Calculated properties

Crystal, Space group, Method, Work function [eV]
MnCo₂Ga₈(100) slab, Cmmm, r2SCAN meta-GGA, 3.94